r2SCAN run on BaTaN2 (R-3m) finished: cell volume per atom = 14 Å^3/atom
HSE06 run on TiNb2Si2 (P4/mbm) finished: computed band-gap energy = 0.0 eV
SevenNet-l3i5 (machine-learned potential) run on Sn3Si7 (I-4m2), -3% uniaxial strain along [110] finished: cell volume per atom = 24 Å^3/atom
MACE-MPA-0 (machine-learned potential) run on Fe3PtCo2 (Cmmm) (remark: doubtful: it relaxed to a cell whose proportions differ from the given one's by over 8%) finished: bulk modulus B = 182 GPa
r2SCAN+D3(BJ) run on ordered Al0.5In0.5N (P-4m2) finished: computed band-gap energy = 1.6 eV; vs measured: Al0.5In0.5N (alloy, wurtzite, P63mc): optical gap = 2.56 eV (film, sputtered on sapphire, degenerate n-type 10^20-10^21 cm-3, Burstein-Moss shifted)
PBEsol run on Be2Zn3SSe4 (R3m) finished: lowest Γ-point phonon frequency excluding acoustic modes (imaginary reported as negative) = 42.42 1/cm, direction-averaged optical dielectric constant = 6.574, directionally averaged long-wavelength refractive index = 2.564, birefringence (ne − no) = 0.016
SG4 run on ordered Ga0.5Al0.5N (P-4m2), at p = 7.5 GPa finished: cell volume per atom = 10 Å^3/atom
TPSS run on TiRhPdAg (Pmmm), fixed ZrRhPdAg cell finished: mean density of states in a window of roughly ±0.2 eV centred on EF = 0.401 states/eV per atom, mean magnitude of the group velocity on the Fermi surface = 2.629 10⁵ m/s
HSE06+BSE run on RbCsS (F-43m) finished: Eb^exc of the direct-exciton ground state = 0.818 eV, energy of the first bright exciton = 2.840 eV, index of refraction n at a wavelength of 589 nm accounting for electron-hole attraction = 2.184
r2SCAN run on In2Ga3AlN6 (P3m1) (remark: doubtful) finished: lattice thermal conductivity κL along c at 300 K = 42.79 W m⁻¹ K⁻¹
r2SCAN run on antiperovskite Ni3ZnC, +1.6% biaxial strain in (001), no Poisson relaxation (remark: without LO-TO splitting) finished: highest-frequency Γ mode without LO–TO splitting = 605 1/cm
r2SCAN run on stannite Cu2MgSnSe4 finished: lowest Γ-point phonon frequency excluding acoustic modes (imaginary reported as negative) = 57.20 1/cm